Crystal, Space group, Theory, Remark, Effective mass of electrons [m0]
Li2HgSiSe4, "I-42m, no. 121", DFT-r2SCAN, -, 0.19
Pt2Sn2MoWS12, "C2, no. 5", r²SCAN+rVV10, doubtful, 0.76